Simulation summary

According to ωB97M-V/C-PCM//B3LYP-D4 with no outer waters, the aqueous-phase ligand substitution [Zn(H2O)6]²⁺ + C3H5NO2S²⁻ → [Zn(C3H5NO2S)(H2O)2] + 4 H2O (ligand, in any protonation state: L-cysteinate) (remark: the same calculation in ωB97M-V/SMD missed its lab check) has a log10 of the association constant at 25 °C of 28.3.
At the PBE0-D3(BJ)/SMD//B3LYP-D4 with 12 explicit outer waters level, the aqueous equilibrium [Cr(H2O)6]³⁺ + C2H4O7P2⁴⁻ ⇌ [Cr(C2H4O7P2)(H2O)4]⁻ + 2 H2O (ligand, in any protonation state: 1-hydroxyethane-1,1-diphosphonate) (remark: the same calculation in ωB97M-V/SMD missed its lab check; the method's mean absolute error on like measurements is 2.2 log units) shows a log10 of the association constant at 25 °C of 22.4.
At the PBE0-D3(BJ)/SMD//B3LYP-D4 with no outer waters level, the formation of [Ru(SO4)(H2O)5]⁺ and H2O from [Ru(H2O)6]³⁺ and SO4²⁻ in aqueous solution (ligand, in any protonation state: sulfate) (remark: the same calculation in ωB97M-V/SMD missed its lab check; the method's mean absolute error on like measurements is 8.8 log units) shows a log10 of the association constant at 25 °C of 22.0.
According to PBE0-D3(BJ)/SMD//B3LYP-D4 with no outer waters, the aqueous complexation reaction [Cu(H2O)6]2+ + C2H3N = [Cu(C2H3N)(H2O)5]2+ + H2O (ligand, in any protonation state: acetonitrile) (remark: the same calculation in ωB97M-V/SMD missed its lab check; the method's mean absolute error on like measurements is 8.8 log units) has a log10 of the association constant at 25 °C of 0.8.
According to ωB97M-V/C-PCM//B3LYP-D4 with no outer waters, C3H3NS binding to [Fe(H2O)6]³⁺ in water (giving [Fe(C3H3NS)(H2O)5]³⁺ + H2O) (ligand, in any protonation state: thiazole) (remark: the same calculation in ωB97M-V/SMD missed its lab check) has a log10 of the association constant at 25 °C of 4.8.
At the PBE0-D3(BJ)/SMD//B3LYP-D4 with 12 explicit outer waters level, [CoCl5(H2O)]²⁻(aq) + Cl⁻(aq) ⇌ [CoCl6]³⁻(aq) + H2O (remark: the same calculation in ωB97M-V/SMD missed its lab check; the method's mean absolute error on like measurements is 2.2 log units; a species may have a lower form; a closed shell was kept, though an open one is lower; a species often fell apart among outer waters) shows a log10 of the association constant at 25 °C of -6.9.
At the ωB97M-V/SMD//B3LYP-D4 with no outer waters level, the aqueous complexation of [Sc(H2O)7]³⁺ with the dianion C4H4O6²⁻ yielding [Sc(C4H4O6)(H2O)4]⁺ plus 3 H2O (ligand, in any protonation state: L-tartrate) (remark: this method missed its lab check; the method's mean absolute error on like measurements is 8.1 log units) shows a log10 of the association constant at 25 °C of 18.8 and a standard-state reaction Gibbs free energy (25 °C) of -107.4 kJ/mol.
According to ωB97M-V/C-PCM//B3LYP-D4 with no outer waters, C7H6N2 binding to [Ga(H2O)6]³⁺ in water (giving [Ga(C7H6N2)(H2O)5]³⁺ + H2O) (ligand, in any protonation state: benzimidazole) (remark: the same calculation in ωB97M-V/SMD missed its lab check) has a log10 of the association constant at 25 °C of 7.5.
According to DLPNO-CCSD(T)/CBS//B3LYP-D4 plus ωB97M-V/SMD solvation with no outer waters, the complexation equilibrium [Hg(H2O)6]²⁺ + C3H3N2⁻ ⇌ [Hg(C3H4N2)(OH)(H2O)]⁺ + 4 H2O in water (ligand, in any protonation state: imidazole) (remark: the same calculation in ωB97M-V/SMD missed its lab check; the method's mean absolute error on like measurements is 9.5 log units) has a log10 of the association constant at 25 °C of 36.0.
At the PBE0-D3(BJ)/SMD//B3LYP-D4 with 12 explicit outer waters level, the anation of [AuBr2(H2O)2]⁺ by Br⁻ to yield [AuBr3(H2O)] and H2O in aqueous medium (remark: the same calculation in ωB97M-V/SMD missed its lab check; the method's mean absolute error on like measurements is 2.2 log units) shows a log10 of the association constant at 25 °C of 5.9.
According to PBE0-D3(BJ)/SMD//B3LYP-D4 with 12 explicit outer waters, [In(C2H7NO)(H2O)4]³⁺(aq) + C2H7NO(aq) ⇌ [In(C2H7NO)2(H2O)2]³⁺(aq) + 2 H2O (ligand, in any protonation state: ethanolamine) (remark: the same calculation in ωB97M-V/SMD missed its lab check; the method's mean absolute error on like measurements is 2.2 log units; a structure keeps a stray imaginary mode) has a log10 of the association constant at 25 °C of 3.9.
According to PBE0-D3(BJ)/SMD//B3LYP-D4 with no outer waters, C2H3N3 binding to [Ga(H2O)6]³⁺ in water (giving [Ga(C2H3N3)(H2O)5]³⁺ + H2O) (ligand, in any protonation state: 1,2,4-triazole) (remark: the same calculation in ωB97M-V/SMD missed its lab check; the method's mean absolute error on like measurements is 8.8 log units) has a log10 of the association constant at 25 °C of 2.7.